Computed values

zinc hafnium fluoride (ZnHfF₆) (space group P3̄1c) / SevenNet-0 (machine-learned potential) (remark: without LO-TO splitting) / top optical phonon: 609 cm⁻¹